Compound  System  Method  Remark  Result
WCl5 adsorbate on a bare β-Ga2O3(010) slab  coverage 0.73 per nm², intact  r²SCAN+rVV10  the surface is metastable, as it has a lower form; at best metastable, as a reacted form is lower in r2SCAN+rVV10; a bond of the surface opens  adsorption-induced deformation energy of the surface 2.31 eV; adsorbate strain energy (distortion/interaction analysis) 2.19 eV; adsorbate-surface interaction energy relative to the deformed fragments -8.43 eV; Ec^nl contribution to E_ads -0.63 eV; ΔZPVE upon adsorption 0.04 eV; highest harmonic vibrational frequency of the adsorbate 453 cm-1
aniline adsorbed on GaAs(100)-(2×2), ending in As-S pairs  coverage 0.78 per nm², intact  r²SCAN+rVV10  -  adsorption-induced deformation energy of the surface 0.03 eV; adsorbate strain energy (distortion/interaction analysis) 0.01 eV; adsorbate-surface interaction energy relative to the deformed fragments -0.71 eV; Ec^nl contribution to E_ads -0.37 eV